Relaxed structures from a DFT study of these cases:
- an O vacancy with added S near the interface of amorphous Al2O3 on β-Ga2O3(-201)
- an O vacancy near the interface of amorphous Al2O3 on β-Ga2O3(-201)

They can include metastable forms and reference structures, such as a clean host or a free molecule. Learned potentials proposed many of the starting structures, and made any amorphous part.

A periodic cell (Al48Ga60O161S), relaxed in r2SCAN:
270
Lattice="10.5862 0 0 0.3246 10.5813 0 0 0 25.3893" pbc="T T T"
Al 0.465 9.936 0.031
Ga 5.975 8.68 0.13
Ga 3.684 6.659 0.22
Ga 9.883 2.256 0.347
Ga 7.833 0.144 0.421
Ga 1.693 4.237 0.447
O 3.382 4.857 0.826
O 5.453 6.941 0.792
O 7.609 9.077 1.041
O 0.987 2.674 1.091
O 0.402 5.517 1.075
O 4.769 9.952 1.105
O 9.595 0.47 1.181
O 3.885 1.911 1.239
O 6.209 4.021 1.161
O 8.392 6.134 1.163
O 6.657 1.434 1.266
O 2.615 7.693 1.285
O 10.493 8.493 1.309
O 1.854 10.43 1.313
O 8.814 3.388 1.407
Ga 6.463 5.881 2.023
Ga 4.347 3.761 2.084
Ga 2.084 1.601 2.229
Ga 1.044 7.187 2.244
Ga 8.697 8.024 2.185
Ga 3.218 9.277 2.167
Ga 5.074 0.791 2.419
Ga 7.276 2.898 2.483
Ga 9.386 4.947 2.478
Ga 10.848 10.112 2.629
O 4.945 5.307 3.132
O 2.771 3.209 3.164
O 7.129 7.359 3.156
O 3.321 0.386 3.295
O 5.508 2.527 3.328
O 9.9 6.718 3.256
O 7.67 4.64 3.355
O 2.078 6.031 3.423
O 4.295 8.188 3.413
O 1.495 8.833 3.405
O 0.636 1.076 3.486
O 9.266 9.445 3.456
O 6.462 10.255 3.507
O 8.333 1.764 3.595
O 10.528 3.928 3.565
Ga 3.79 6.497 3.949
Ga 5.995 8.534 4.012
Ga 10.017 2.263 4.145
Ga 1.665 4.358 4.064
Ga 7.8 0.101 4.152
Ga 9.757 6.894 5.127
Ga 3.193 0.532 5.152
Ga 5.378 2.659 5.183
Ga 7.561 4.781 5.205
Ga 1.383 8.963 5.245
O 4.896 0.97 5.707
O 7.075 3.092 5.74
O 9.269 5.217 5.715
O 0.854 7.286 5.734
O 3.07 9.44 5.74
O 2.054 1.728 5.947
O 4.227 3.851 5.938
O 1.495 4.497 5.927
O 6.41 5.983 5.926
O 3.669 6.616 5.856
O 8.61 8.069 5.939
O 5.868 8.72 5.892
O 7.688 0.27 5.991
O 9.873 2.396 5.99
O 10.793 10.177 5.971
Ga 4.854 5.406 6.926
Ga 4.103 8.362 6.931
Ga 0.505 1.143 6.981
Ga 8.11 2.038 7.002
Ga 2.668 3.264 6.96
Ga 10.291 4.153 6.975
Ga 1.904 6.242 6.951
Ga 7.058 7.5 6.953
Ga 9.236 9.599 6.98
Ga 6.257 10.491 6.962
O 2.534 7.787 7.945
O 9.316 0.783 7.997
O 6.538 1.466 7.987
O 0.914 2.908 7.988
O 8.732 3.59 7.985
O 3.112 5.032 7.978
O 0.356 5.667 7.994
O 5.285 7.141 7.969
O 7.468 9.242 7.981
O 4.714 9.902 7.954
O 1.544 0.07 8.205
O 3.701 2.194 8.18
O 5.903 4.358 8.182
O 8.092 6.436 8.204
O 10.276 8.532 8.207
Ga 5.376 2.691 8.7
Ga 3.245 0.505 8.756
Ga 7.591 4.77 8.798
Ga 9.788 6.856 8.78
Ga 1.389 8.965 8.761
Ga 2.987 5.163 9.849
Ga 5.179 7.272 9.839
Ga 7.357 9.367 9.843
Ga 9.204 0.922 9.854
Ga 0.784 3.053 9.851
O 0.308 1.362 10.408
O 2.488 3.481 10.395
O 4.678 5.604 10.427
O 6.874 7.698 10.422
O 9.05 9.813 10.415
O 8.044 2.201 10.506
O 6.116 10.576 10.485
O 3.109 0.646 10.607
O 5.253 2.828 10.576
O 10.215 4.253 10.619
O 1.832 6.354 10.638
O 9.681 6.998 10.643
O 4.012 8.455 10.608
O 1.267 9.093 10.617
O 7.478 4.92 10.656
Ga 6.422 1.596 11.354
Ga 1.397 0.281 11.595
Ga 2.464 7.88 11.649
Ga 4.651 9.992 11.646
Ga 3.506 2.428 11.664
Ga 8.674 3.666 11.679
Ga 5.702 4.572 11.718
Ga 0.27 5.774 11.669
Ga 7.905 6.603 11.676
Ga 10.103 8.736 11.666
O 1.974 1.823 12.635
O 4.661 1.183 12.678
O 6.937 3.389 12.714
O 4.135 3.967 12.657
O 6.329 6.095 12.704
O 8.589 8.066 12.691
O 2.914 9.61 12.664
O 10.829 10.24 12.653
O 9.786 2.61 12.83
O 1.325 4.714 12.841
O 9.137 5.39 12.764
O 0.703 7.534 12.775
O 5.677 8.862 12.837
S 7.472 0.519 12.92
O 3.446 6.845 12.942
Ga 0.872 3.056 13.411
Ga 9.504 0.921 13.461
Ga 2.982 5.157 13.469
Ga 5.126 7.247 13.484
Ga 7.367 9.09 13.528
Al 2.809 9.75 14.436
Al 4.667 1.226 14.491
Al 6.884 3.397 14.518
Al 9.143 5.488 14.591
Al 0.569 7.652 14.595
O 4.474 10.163 14.948
O 6.252 1.818 15.086
O 8.547 3.867 15.079
O 0.192 5.979 15.112
O 1.315 0.268 15.151
O 0.762 2.945 15.239
O 5.666 4.552 15.206
O 2.174 8.251 15.156
O 9.175 1.023 15.267
O 3.523 2.322 15.344
O 2.891 5.058 15.275
O 8.016 6.677 15.313
O 5.331 7.367 15.327
O 7.274 9.413 15.338
O 10 8.765 15.419
Al 6.441 6.071 15.94
Al 1.873 1.731 16.03
Al 4.077 3.897 16.1
Al 7.296 0.692 16.151
Al 9.655 2.732 16.235
Al 5.568 9.036 16.198
Al 10.508 10.355 16.244
Al 1.36 5.153 16.447
Al 8.468 8.289 16.461
Al 2.352 8.311 16.962
O 5.675 0.108 17.095
O 7.989 2.247 17.102
O 0.159 1.397 17.168
O 10.474 4.186 17.198
O 1.512 6.785 17.346
O 3.961 9.046 17.27
O 8.739 10.205 17.257
O 2.648 4.163 17.433
O 6.95 5.23 17.4
O 6.744 8.035 17.374
O 1.068 9.469 17.473
O 2.646 1.041 17.558
O 5.098 3.516 17.671
O 9.32 7.184 17.72
Al 4.119 0.137 17.934
Al 6.979 3.4 18.105
Al 1.127 0.438 18.31
Al 8.216 5.934 18.379
Al 3.81 4.107 18.728
Al 0.343 7.41 18.706
Al 7.797 0.539 18.838
Al 10.222 4.096 18.932
O 8.469 4.247 19.01
Al 6.629 8.255 19.139
O 6.621 1.909 19.184
O 10.716 5.737 19.569
O 2.104 7.893 19.638
O 4.373 0.434 19.685
O 4.176 5.552 19.67
O 7.487 6.791 19.741
O 4.923 8.331 19.729
O 7.548 9.624 19.718
O 9.146 0.682 19.908
O 0.471 2.866 19.873
O 10.305 8.578 19.931
O 1.18 0.165 19.976
O 3.491 2.932 20.01
Al 3.609 7.165 20.127
Al 5.214 2.059 20.294
Al 1.946 3.062 20.834
Al 4.413 9.703 20.812
Al 10.534 1.268 20.913
Al 1.233 9.094 20.865
Al 9.061 9.597 20.876
O 5.819 3.712 20.983
Al 5.035 5.29 21.35
Al 0.334 5.813 21.317
Al 7.993 6.484 21.412
O 1.673 4.653 21.683
O 4.091 6.851 21.813
O 2.917 9.415 21.783
O 9.25 5.231 21.851
O 8.649 8.025 21.936
O 10.606 10.231 21.933
O 5.399 1.468 21.991
O 1.58 1.817 21.968
O 0.908 7.319 22.012
O 6.412 6.23 22.091
O 5.548 9.307 22.098
O 9.502 2.203 22.246
O 8.148 10.542 22.328
Al 6.164 0.061 22.756
Al 5.615 3.13 22.774
O 4.297 4.402 22.78
Al 5.487 7.633 22.838
Al 8.899 3.728 22.905
Al 9.265 0.639 23.222
Al 2.656 4.753 23.183
O 7.201 3.7 23.501
Al 3.107 9.402 23.571
Al 1.745 1.712 23.691
Al 0.981 7.365 23.744
Al 8.629 8.285 23.684
O 6.921 7.955 24.004
O 3.062 0.523 24.112
O 2.069 3.4 24.163
O 2.195 6.126 24.225
O 9.868 7.034 24.248
O 4.27 8.149 24.199
O 1.529 8.946 24.271
O 0.243 1.021 24.367
O 5.28 2.414 24.419
O 9.765 4.136 24.417
O 9.416 9.722 24.411
O 6.208 10.493 24.512
O 8.265 1.666 24.681
Al 4.497 0.967 25.151
Al 6.829 2.878 25.156
Al 9.586 5.649 25.301

A periodic cell (Al48Ga60O161S, charge +2), relaxed in r2SCAN:
270
Lattice="10.5862 0 0 0.3246 10.5813 0 0 0 25.3893" pbc="T T T"
Al 0.474 9.914 0.042
Ga 5.975 8.67 0.138
Ga 3.684 6.649 0.226
Ga 7.835 0.133 0.435
Ga 9.886 2.242 0.366
Ga 1.695 4.227 0.45
O 3.383 4.848 0.829
O 5.451 6.934 0.798
O 0.991 2.664 1.097
O 0.406 5.506 1.086
O 7.608 9.067 1.05
O 4.769 9.946 1.107
O 9.595 0.46 1.194
O 3.886 1.905 1.237
O 6.21 4.008 1.156
O 8.393 6.124 1.17
O 6.655 1.426 1.264
O 2.615 7.683 1.29
O 10.491 8.482 1.32
O 1.853 10.419 1.32
O 8.822 3.376 1.422
Ga 6.463 5.873 2.023
Ga 4.346 3.752 2.083
Ga 2.083 1.592 2.234
Ga 1.043 7.175 2.243
Ga 8.695 8.013 2.193
Ga 3.217 9.268 2.164
Ga 5.072 0.784 2.415
Ga 7.274 2.891 2.478
Ga 9.385 4.938 2.484
Ga 10.844 10.103 2.638
O 4.945 5.297 3.137
O 2.773 3.199 3.176
O 7.128 7.349 3.167
O 3.32 0.38 3.296
O 5.507 2.519 3.328
O 9.898 6.706 3.265
O 7.666 4.629 3.36
O 2.07 6.03 3.44
O 4.288 8.188 3.425
O 1.491 8.823 3.411
O 0.632 1.066 3.501
O 9.262 9.436 3.473
O 6.451 10.255 3.522
O 8.319 1.765 3.614
O 10.519 3.926 3.588
Ga 3.787 6.492 3.941
Ga 5.992 8.528 4.009
Ga 10.009 2.256 4.145
Ga 1.662 4.351 4.061
Ga 7.793 0.096 4.152
Ga 3.185 0.53 5.143
Ga 9.753 6.88 5.124
Ga 5.369 2.657 5.172
Ga 7.551 4.771 5.201
Ga 1.379 8.956 5.242
O 4.878 0.979 5.731
O 9.25 5.214 5.746
O 7.054 3.094 5.773
O 0.832 7.294 5.771
O 3.055 9.449 5.763
O 1.485 4.501 5.934
O 6.404 5.977 5.929
O 3.661 6.619 5.862
O 5.866 8.716 5.9
O 7.675 0.265 6.003
O 2.048 1.724 5.956
O 9.853 2.389 6.002
O 4.226 3.846 5.953
O 8.611 8.047 5.96
O 10.785 10.164 5.988
Ga 2.654 3.271 6.944
Ga 4.846 5.411 6.915
Ga 1.899 6.238 6.949
Ga 7.051 7.482 6.945
Ga 4.098 8.357 6.924
Ga 0.492 1.142 6.963
Ga 8.096 2.032 7.007
Ga 10.274 4.149 6.98
Ga 9.226 9.588 6.965
Ga 6.248 10.484 6.952
O 9.295 0.771 8.015
O 6.531 1.457 8.03
O 0.898 2.91 7.986
O 8.726 3.566 8.039
O 3.11 5.04 7.987
O 0.35 5.657 8.018
O 5.279 7.137 7.976
O 2.524 7.785 7.958
O 7.469 9.228 7.983
O 4.715 9.895 7.965
O 1.51 0.081 8.213
O 3.671 2.217 8.195
O 5.891 4.385 8.207
O 8.069 6.429 8.244
O 10.223 8.564 8.28
Ga 3.223 0.508 8.697
Ga 5.354 2.714 8.65
Ga 1.371 8.966 8.737
Ga 7.582 4.759 8.831
Ga 9.775 6.851 8.77
Ga 9.211 0.92 9.848
Ga 0.756 3.077 9.827
Ga 2.993 5.178 9.845
Ga 5.178 7.226 9.835
Ga 7.377 9.305 9.815
O 0.296 1.386 10.424
O 2.456 3.508 10.401
O 6.864 7.671 10.447
O 4.673 5.587 10.492
O 6.152 10.502 10.51
O 3.109 0.633 10.559
O 8.057 2.136 10.644
O 5.261 2.831 10.566
O 1.817 6.362 10.642
O 4.006 8.42 10.603
O 1.237 9.111 10.61
O 8.948 9.903 10.592
O 10.192 4.241 10.664
O 7.458 4.877 10.717
O 9.66 7.015 10.653
Ga 6.385 1.533 11.226
Ga 1.391 0.282 11.552
Ga 3.513 2.437 11.575
Ga 2.443 7.881 11.634
Ga 4.618 9.956 11.575
Ga 0.264 5.78 11.653
Ga 7.901 6.608 11.689
Ga 10.108 8.729 11.65
Ga 8.661 3.668 11.763
Ga 5.741 4.55 11.817
O 4.658 1.146 12.574
O 2.028 1.805 12.604
O 2.884 9.612 12.626
O 10.771 10.266 12.645
O 4.143 3.934 12.668
O 6.335 6.116 12.749
O 8.576 8.123 12.705
O 9.157 5.443 12.771
O 0.684 7.587 12.789
O 5.682 8.892 12.832
O 9.826 2.615 12.873
O 7.044 3.425 12.931
O 1.333 4.756 12.851
O 3.426 6.877 12.955
S 7.315 0.691 13.139
Ga 0.945 3.065 13.326
Ga 3.008 5.169 13.448
Ga 9.58 0.948 13.535
Ga 5.108 7.276 13.462
Ga 7.345 9.071 13.565
Al 4.582 1.131 14.333
Al 2.775 9.742 14.394
O 6.491 1.315 14.471
Al 9.225 5.554 14.57
Al 0.545 7.745 14.608
Al 7.097 3.366 14.798
O 4.45 10.108 14.876
O 1.393 0.359 15.081
O 8.798 3.932 15.125
O 0.236 6.071 15.118
O 0.972 2.978 15.176
O 5.729 4.497 15.227
O 2.133 8.307 15.187
O 9.225 1.141 15.296
O 3.716 2.312 15.327
O 2.965 5.101 15.259
O 8.011 6.669 15.293
O 5.333 7.373 15.318
O 7.295 9.405 15.372
O 9.942 8.833 15.494
Al 6.417 6.059 15.902
Al 2.042 1.74 15.951
Al 9.986 2.865 16.096
Al 4.119 3.941 16.112
Al 7.151 0.648 16.23
Al 5.514 9.021 16.209
Al 1.447 5.258 16.445
Al 8.434 8.143 16.41
Al 10.368 10.446 16.384
O 7.237 2.471 16.462
O 5.553 0.168 16.961
Al 2.29 8.412 17.001
O 0.089 1.514 17.199
O 10.621 4.241 17.159
O 3.926 9.093 17.269
O 2.679 4.227 17.407
O 6.892 5.297 17.403
O 1.498 6.861 17.36
O 6.746 8.1 17.385
O 8.679 10.501 17.35
O 2.639 1.125 17.546
O 1.038 9.619 17.466
O 5.048 3.554 17.699
O 9.302 7.15 17.707
Al 4.077 0.167 17.931
Al 6.865 3.429 17.965
Al 1.104 0.584 18.332
Al 8.228 5.875 18.376
Al 0.329 7.37 18.748
Al 3.775 4.139 18.754
O 8.504 4.117 18.772
Al 10.273 4.054 18.876
Al 7.789 0.494 19.002
O 6.67 1.907 19.06
Al 6.638 8.204 19.171
O 10.672 5.701 19.565
O 2.096 7.896 19.627
O 4.418 0.437 19.655
O 4.156 5.568 19.686
O 7.515 6.729 19.745
O 4.926 8.324 19.724
O 0.51 2.834 19.838
O 7.552 9.571 19.774
O 10.304 8.569 19.928
O 1.196 0.173 19.971
O 9.165 0.664 19.983
O 3.494 2.919 19.997
Al 3.598 7.179 20.159
Al 5.253 2.079 20.255
Al 1.961 3.041 20.846
Al 4.445 9.711 20.81
O 5.841 3.712 20.935
Al 1.251 9.095 20.857
Al 9.091 9.548 20.949
Al 10.564 1.243 20.97
Al 5.037 5.285 21.347
Al 0.325 5.773 21.328
Al 7.998 6.456 21.44
O 1.674 4.628 21.677
O 9.242 5.186 21.839
O 4.093 6.844 21.83
O 2.939 9.405 21.764
O 5.457 1.455 21.939
O 1.582 1.799 21.978
O 0.911 7.283 21.999
O 8.666 7.99 21.96
O 10.639 10.192 21.956
O 6.409 6.221 22.091
O 5.57 9.299 22.092
O 9.522 2.179 22.264
O 8.171 10.515 22.345
O 4.295 4.361 22.739
Al 6.183 0.049 22.763
Al 5.627 3.108 22.756
Al 8.905 3.699 22.925
Al 5.491 7.627 22.852
Al 2.665 4.737 23.182
Al 9.275 0.624 23.258
O 7.202 3.68 23.489
Al 3.11 9.39 23.567
Al 1.749 1.7 23.709
Al 0.99 7.346 23.737
Al 8.636 8.261 23.716
O 6.925 7.938 24.012
O 3.066 0.51 24.105
O 2.073 3.389 24.164
O 2.209 6.112 24.219
O 4.277 8.148 24.201
O 9.879 7.012 24.251
O 1.533 8.929 24.265
O 0.248 1.004 24.379
O 5.279 2.389 24.394
O 9.767 4.123 24.426
O 9.424 9.703 24.427
O 6.211 10.479 24.512
O 8.27 1.654 24.685
Al 4.497 0.951 25.152
Al 6.819 2.86 25.151
Al 9.591 5.635 25.313

A periodic cell (Al48Ga60O161S, charge +3, net moment 1 μB), relaxed in r2SCAN:
270
Lattice="10.5862 0 0 0.3246 10.5813 0 0 0 25.3893" pbc="T T T"
Al 0.469 9.929 0.043
Ga 3.639 6.642 0.223
Ga 9.886 2.249 0.346
Ga 5.952 8.583 0.256
Ga 7.863 0.147 0.463
Ga 1.674 4.225 0.459
O 3.363 4.843 0.817
O 5.427 6.873 0.783
O 7.604 9.075 1.029
O 4.795 9.951 1.039
O 0.972 2.659 1.088
O 0.382 5.502 1.077
O 9.61 0.468 1.185
O 3.871 1.9 1.239
O 6.161 4.001 1.161
O 8.371 6.122 1.155
O 6.676 1.426 1.277
O 8.72 3.382 1.314
O 2.594 7.697 1.281
O 10.481 8.493 1.309
O 1.861 10.426 1.307
Ga 4.324 3.767 2.102
Ga 6.449 5.847 2.053
Ga 2.064 1.594 2.244
Ga 8.691 8.015 2.204
Ga 3.181 9.265 2.199
Ga 1.028 7.181 2.251
Ga 5.077 0.802 2.444
Ga 7.257 2.885 2.518
Ga 9.363 4.947 2.472
Ga 10.837 10.103 2.645
O 4.926 5.299 3.143
O 7.104 7.359 3.134
O 2.748 3.204 3.154
O 3.327 0.367 3.28
O 5.493 2.521 3.335
O 7.655 4.63 3.347
O 9.882 6.714 3.255
O 2.065 6.025 3.414
O 4.297 8.178 3.386
O 1.491 8.829 3.408
O 0.632 1.063 3.491
O 10.505 3.906 3.525
O 9.251 9.443 3.453
O 6.462 10.24 3.49
O 8.339 1.753 3.583
Ga 3.772 6.497 3.956
Ga 5.985 8.528 4.028
Ga 1.637 4.356 4.057
Ga 7.79 0.097 4.164
Ga 10.015 2.252 4.161
Ga 9.749 6.89 5.135
Ga 3.189 0.529 5.151
Ga 5.368 2.659 5.198
Ga 7.552 4.779 5.211
Ga 1.38 8.961 5.257
O 4.894 0.963 5.697
O 7.073 3.085 5.729
O 9.264 5.206 5.703
O 0.843 7.287 5.738
O 3.072 9.436 5.732
O 2.046 1.727 5.932
O 4.215 3.857 5.927
O 1.476 4.495 5.916
O 6.402 5.991 5.911
O 3.659 6.623 5.853
O 8.607 8.068 5.946
O 5.867 8.725 5.897
O 7.683 0.269 5.996
O 9.863 2.389 5.997
O 10.787 10.173 5.978
Ga 2.657 3.267 6.943
Ga 4.844 5.412 6.913
Ga 1.896 6.243 6.948
Ga 4.097 8.368 6.937
Ga 0.504 1.142 6.979
Ga 8.102 2.038 7.006
Ga 10.282 4.153 6.978
Ga 7.053 7.499 6.952
Ga 9.231 9.599 6.983
Ga 6.252 10.495 6.966
O 2.523 7.791 7.943
O 9.306 0.778 8.009
O 6.529 1.471 7.989
O 0.908 2.907 7.98
O 8.726 3.585 7.994
O 3.105 5.035 7.966
O 0.347 5.671 7.99
O 5.283 7.146 7.962
O 7.47 9.249 7.994
O 4.715 9.904 7.965
O 1.537 0.076 8.211
O 3.688 2.201 8.167
O 5.896 4.369 8.168
O 8.084 6.441 8.208
O 10.243 8.564 8.266
Ga 3.239 0.514 8.744
Ga 5.361 2.703 8.673
Ga 7.581 4.774 8.789
Ga 9.782 6.858 8.776
Ga 1.384 8.969 8.758
Ga 9.209 0.938 9.85
Ga 0.786 3.052 9.835
Ga 2.986 5.171 9.831
Ga 5.188 7.275 9.825
Ga 7.35 9.37 9.841
O 0.308 1.368 10.425
O 2.479 3.494 10.394
O 4.672 5.619 10.427
O 6.876 7.706 10.438
O 5.826 0.011 10.53
O 8.039 2.183 10.545
O 3.124 0.656 10.604
O 5.229 2.861 10.55
O 10.219 4.248 10.616
O 1.835 6.36 10.631
O 9.683 7.003 10.647
O 4.027 8.459 10.606
O 1.27 9.097 10.622
O 8.991 9.883 10.564
O 7.474 4.915 10.655
Ga 6.377 1.662 11.377
Ga 1.419 0.279 11.581
Ga 3.503 2.442 11.637
Ga 2.482 7.875 11.636
Ga 4.664 9.985 11.628
Ga 8.69 3.665 11.662
Ga 5.697 4.584 11.694
Ga 0.283 5.768 11.653
Ga 7.915 6.594 11.666
Ga 10.14 8.708 11.674
O 2.003 1.816 12.648
O 4.721 1.193 12.652
O 6.936 3.333 12.688
O 4.149 3.961 12.655
O 6.345 6.075 12.723
O 8.613 8.05 12.706
O 2.943 9.616 12.658
O 10.862 10.222 12.668
S 7.561 0.436 12.825
O 9.795 2.607 12.844
O 1.333 4.723 12.84
O 9.142 5.378 12.759
O 0.72 7.527 12.777
O 3.451 6.848 12.944
O 5.693 8.863 12.857
Ga 0.893 3.065 13.392
Ga 9.603 0.923 13.489
Ga 2.996 5.154 13.456
Ga 5.13 7.236 13.475
Ga 7.373 9.004 13.568
Al 2.831 9.741 14.426
Al 4.691 1.205 14.453
Al 6.929 3.374 14.486
Al 9.172 5.485 14.58
Al 0.594 7.643 14.593
O 6.376 1.691 14.906
O 4.498 10.161 14.956
O 8.573 3.861 15.072
O 0.216 5.975 15.118
O 1.328 0.256 15.152
O 0.781 2.923 15.226
O 5.705 4.485 15.219
O 2.198 8.247 15.156
O 9.166 0.987 15.261
O 3.587 2.304 15.345
O 2.918 5.045 15.265
O 8.039 6.674 15.315
O 5.366 7.352 15.325
O 7.303 9.426 15.344
O 10.022 8.751 15.433
Al 6.464 6.035 15.914
Al 1.912 1.73 15.998
Al 7.358 0.668 16.121
Al 4.096 3.89 16.099
Al 9.681 2.741 16.236
Al 5.591 9.023 16.204
Al 10.543 10.336 16.239
Al 1.391 5.16 16.441
Al 8.494 8.26 16.468
Al 2.382 8.31 16.952
O 5.736 0.141 17.117
O 7.968 2.242 17.067
O 0.149 1.385 17.163
O 10.509 4.178 17.197
O 3.991 9.063 17.269
O 8.765 10.191 17.276
O 2.686 4.167 17.425
O 6.951 5.241 17.405
O 1.543 6.787 17.355
O 6.764 8.061 17.389
O 2.665 1.058 17.545
O 1.097 9.463 17.484
O 5.128 3.486 17.705
O 9.331 7.178 17.738
Al 4.146 0.16 17.911
Al 7.004 3.411 18.095
Al 1.155 0.453 18.278
Al 8.214 5.938 18.395
Al 3.831 4.129 18.73
Al 0.359 7.413 18.697
Al 7.706 0.472 18.768
Al 10.24 4.111 18.927
O 8.485 4.243 18.996
O 6.67 1.903 19.221
Al 6.606 8.239 19.15
O 10.717 5.753 19.577
O 4.374 0.457 19.67
O 4.171 5.571 19.683
O 2.062 7.905 19.661
O 4.897 8.338 19.733
O 7.539 9.611 19.743
O 7.472 6.784 19.766
O 9.127 0.727 19.881
O 0.475 2.887 19.892
O 10.256 8.619 19.925
O 1.084 0.19 19.954
O 3.502 2.956 20.019
Al 3.579 7.173 20.134
Al 5.206 2.102 20.275
Al 1.958 3.097 20.839
Al 4.382 9.722 20.789
Al 1.201 9.09 20.892
Al 9.009 9.539 20.945
Al 10.583 1.311 20.968
O 5.841 3.762 20.976
Al 0.328 5.812 21.325
Al 5.029 5.324 21.37
Al 7.969 6.479 21.44
O 1.684 4.673 21.697
O 4.066 6.865 21.823
O 2.881 9.443 21.763
O 9.236 5.234 21.853
O 10.577 10.245 21.919
O 5.391 1.526 21.966
O 1.578 1.829 21.962
O 0.859 7.345 22.007
O 8.61 8.025 21.986
O 5.508 9.349 22.089
O 9.482 2.202 22.215
O 6.395 6.27 22.156
O 7.82 0.001 22.273
Al 6.157 0.106 22.663
Al 5.658 3.161 22.746
O 4.319 4.397 22.817
Al 8.901 3.736 22.904
Al 5.439 7.68 22.854
Al 9.251 0.642 23.239
Al 2.664 4.755 23.203
O 7.207 3.684 23.532
Al 3.073 9.399 23.562
Al 1.735 1.718 23.694
Al 0.949 7.363 23.75
Al 8.605 8.284 23.744
O 6.855 8.118 24.027
O 3.037 0.518 24.102
O 2.079 3.393 24.168
O 2.175 6.133 24.218
O 4.238 8.163 24.204
O 0.234 1.02 24.35
O 9.834 7.025 24.258
O 1.498 8.947 24.257
O 5.9 0.145 24.422
O 5.328 2.325 24.443
O 9.784 4.13 24.397
O 9.399 9.729 24.408
O 8.285 1.644 24.667
Al 4.407 0.901 25.212
Al 6.927 2.875 25.233
Al 9.574 5.628 25.305
